Simulation summary

formula, symmetry, system, experiment, method, result
trigonal ZnGaAlAs2Se, P3m1, "light: 638, lifetime: 1, gap: G0W0, bands: semilocal", -, AMSET (on r²SCAN's bands), electron drift mobility in the PV cell 1407.1 cm² V⁻¹ s⁻¹; hole mobility in the cell 122.3 cm² V⁻¹ s⁻¹
PdB, P63/mmc, -, -, r2SCAN meta-GGA, average volume per atom 11 Å³ per atom
InMo3N5, Amm2, -, -, r2SCAN meta-GGA, average volume per atom 12 Å³ per atom
orthorhombic arsenious oxide, Pna21, -, As4O6 (phase not stated): formation enthalpy = -1300 kJ/mol (298 K), HSE06+D3, E_form -1.2 eV atom⁻¹